BEEF-vdW gives WMo₂CrN₄ (P6̄m2) (remark: doubtful: it includes the strain energy of another functional's geometry) an energy of formation of -0.29 eV per atom.
TM gives NiAg2Cu4 (I4mm) (remark: doubtful: it includes the strain energy of another functional's geometry) an energy of formation of 0.07 eV per atom.
r²SCAN+rVV10 predicts that Co₅RuGe₂Si (Amm2) has an energy of formation of -0.10 eV per atom.
DFT (LDA) predicts that Cu₂Al₂Se₂TeS (P1) (remark: doubtful: it includes the strain energy of another functional's geometry) has an energy of formation of -0.59 eV per atom.
DFT-PBEsol gives MnCoPt2Ni2 (P2/m) an energy of formation of -0.07 eV per atom.
vdW-DF3-opt2 predicts that SrCaNH (Imma) has an energy of formation of -0.87 eV per atom.
vdW-DF-cx predicts that AgCu (R3̄m) (remark: doubtful: it includes the strain energy of another functional's geometry) has an energy of formation of 0.09 eV per atom.
PET-MAD-S 1.6 (machine-learned potential) gives Ga3Al2PAs4 (Cm) an energy of formation of -0.53 eV per atom.